Calculations on N incorporated on the S sublattice in TaRb2SCl5 (I4mm, tetragonal) (1 in 4) with r2SCAN yield a substitution energy E_sub of 3.06 eV.

With PBEsol, we obtain for Ca incorporated on the Ba sublattice (site 2 of 2) in nine-layer rhombohedral barium ruthenate (1 in 6) a DOS within ~0.4 eV of EF of 0.584 states/eV per atom.

Calculations on a neutral Fe-on-Nb antisite (12-fold site) in Fe4Nb5Si4 (I4/m, tetragonal) (26-atom cell, from the pure elements) with LDA (remark: doubtful: it includes the strain energy of another functional's geometry) yield an E_f of 2.67 eV.

Calculations on Fe incorporated on the Rh sublattice in Al2Ni8RhNb (P4/mmm, tetragonal) (1 in 4) with r2SCAN yield a DOS within ~0.4 eV of EF of 0.584 states/eV per atom, a degree of spin polarisation around EF of -43.20 %, a net spin magnetisation per cell of 7.814 Bohr magnetons and a highest spin moment of any atom of 2.149 Bohr magnetons.

With HSE06+SOC, we obtain for Ag incorporated on the Pb sublattice (site 2 of 3) in TiPb3O5 (P21, monoclinic) (16.7% Ag) a calculated widest gap in the density of states around EF of 1.451 eV, a calculated occupied-unoccupied gap of 1.451 eV, a net spin magnetisation per cell of 0.990 Bohr magnetons, a highest spin moment of any atom of 0.458 Bohr magnetons and a maximum absolute m_orb over all atomic sites of 0.042 Bohr magnetons.

Calculations on Ca incorporated on the Ta sublattice (3-fold site) in ε-tantalum nitride (P-62m, hexagonal) (1 in 18) with r2SCAN yield a DOS within ~0.4 eV of EF of 0.160 states/eV per atom.

Calculations on the (10-10) facet of Zn2Ni2Ge (P-3m1, trigonal) (10.2 Å film) with LDA yield a workfunction of 4.55 eV.

With AM05, we obtain for Bi incorporated on the Ir sublattice in Cu3Au-type Ir3Nb (1 in 24) (remark: doubtful: it includes the strain energy of another functional's geometry) a substitution energy E_sub of 3.20 eV.